Computed values

At the r2SCAN level, a-ZrO<sub>2</sub>/a-Al<sub>2</sub>O<sub>3</sub> interface with a nearby oxygen vacancy (3.1 Å from interface 2 in a-Al<sub>2</sub>O<sub>3</sub>, coordinated by 3 Al) (remark: one site in one model; shallow levels aren't counted; the defect moves or rebonds away from this site; a lower structure may be missing) shows a stable charge with the Fermi level at the VBM of amorphous ZrO2 of 2 e and a stable charge with the Fermi level at the CBM of amorphous ZrO2 of 0.00 e.